Within HSE, the (11-20) facet of CdInSbSe in R3m (thickness t = 9.0 Å) is found to have a VBM depth below vacuum of 5.49 eV.

The (010) facet of YScInN3 in Pmmn (thickness t = 11.8 Å) was studied in r²SCAN, where its surface energy equals 1.02 J/m².